Simulation summary

We ran DFT-r2SCAN on Pd1 Sb3 Zr2 (P-4m2, #115) and found that its bulk modulus is 106 GPa.
When Ba2 C2 Ni1 (P-3m1, #164) is calculated with DFT-r2SCAN, the resistivity times mean free path along worst axis is 52.5 ×10⁻¹⁶ Ω m² and the spin polarisation of current is 4 %.
We ran DFT-HSE06 on KPbYCl6 (P-31c) and found that its theoretical least direct gap is 5.69 eV, its theoretical band gap with spin-orbit coupling is 4.80 eV and its theoretical least direct gap with spin-orbit coupling is 4.82 eV.
When Ca1 La5 Te8 (I-4, #82) is calculated with r2SCAN+rVV10, the states at Fermi level with spin-orbit coupling is 0.56 per eV per atom.
We ran DFT-r2SCAN on Ce1 Na4 S8 Y3 (R-3m, #166) and found that its distance to the next valence band of its spin is 2.07 eV and its distance to the valence top of the other spin is 2.05 eV.
We ran DFT-r2SCAN on Sc2AsSe (Pmmn) and found that its formation energy is -1.76 eV per atom.
When Y3Au4Si4 (Immm) is calculated with DFT-r2SCAN, the mean interband ε2 from 800 to 2500 nm is 22.
When Al1 Ga2 Y2 (C2/m, #12) is calculated with DFT-r2SCAN, the nearest neighbours (Ga–Al) is 2.58 Å, the nearest neighbours (Ga–Ga) is 2.61 Å and the nearest neighbours (Y–Ga) is 3.01 Å.